Q: What does HSE give for interstitial O near the a-SiO2/a-InGaZnO4 interface in structure model 2 (1.9 Å into the amorphous SiO2 from interface 2, bonded to 1 O at charge +1, bonded to 1 In + 1 Si at charge -2) (remark: one site in one model; a metastable level; includes a wider rearrangement of the stack; the defect moves or rebonds away from this site; not converged with the cell's size; this method missed its lab check)?
A: The (0/-1) charge transition level above the a-InGaZnO4 VBM is 2.07 eV, the separation between the amorphous InGaZnO4 conduction-band edge and the 0/-1 trap level, E_C − E_t is 0.56 eV, the (0/-1) charge transition level above the a-SiO2 VBM is 2.90 eV, the separation between the amorphous SiO2 conduction-band edge and the 0/-1 trap level, E_C − E_t is 4.57 eV, the (-1/-2) charge transition level above the a-InGaZnO4 VBM is 1.12 eV and the separation between the amorphous InGaZnO4 conduction-band edge and the -1/-2 trap level, E_C − E_t is 1.50 eV.